With r2SCAN+rVV10, we obtain for the band of the bend of OH bonded to Si (the highest in wavenumber of 4 such; one mode per cell) at the reacting site after the step O-H* + Si(nPr)(OMe)3 → O-Si(nPr)(OMe)2* + MeOH on α-cristobalite SiO2(101) surface with 4.9 single silanol groups per nm² (slab model with a cell area of 1.6 nm²) (remark: such values missed their lab check in r2SCAN+rVV10; the product may have lower forms) a harmonic wavenumber of 1051 cm-1 and a harmonic wavenumber with D in place of H of 796 cm-1.
Calculations on the band of the symmetric Ga-Cl stretch of Cl bonded to Ga (mixed with the Si-Ga stretch of Ga bonded to two Cl and Si; motion of the slab's own bonds; one mode per cell) at the reacting site after the step GaCl3(g) → GaCl2* + Cl* (at two bonded surface atoms (bare Si and bare Si)) on otherwise H-covered Si(110) (1.3 nm² cell) with DFT (PBEsol) (remark: the product may have lower forms; less sure, as it couples to atoms that were held) yield a harmonic wavenumber of 418 cm-1.
With r2SCAN+rVV10, we obtain for the band of the C-H stretch of CH bonded to two C and Mo (the lower in wavenumber of 2 such; one mode per cell) at the reacting site after the step aniline → NHPh* + H* (aniline dissociates at a bond to H) on bare Mo(110) (1.1 nm² cell) (remark: such values missed their lab check in r2SCAN+rVV10; the product may have lower forms) a harmonic wavenumber of 3014 cm-1, an anharmonic wavenumber (Morse estimate) of 2877 cm-1 and a harmonic wavenumber with D in place of H of 2222 cm-1.
Calculations on Si on Hf's site next to interstitial O in HfO2 in Pca21 (charge -2, at a 3-fold site of O, C1 symmetry, local vibrational mode: the 3rd highest of 3 found about its light atoms) with RPBE at r2SCAN's lattice (remark: its lab check passed, but had no case like this; may lie within the host's longitudinal optical band) yield a harmonic wavenumber of 802 cm-1.
With PBEsol at r2SCAN's lattice, we obtain for a S–Mn defect pair (S_N–Mn_Ga) in hexagonal GaN (charge 0, Cs symmetry, local vibrational mode: the highest of 3, in a phonon gap) (remark: its lab check passed, but had no case like this) a harmonic wavenumber of 397 cm-1.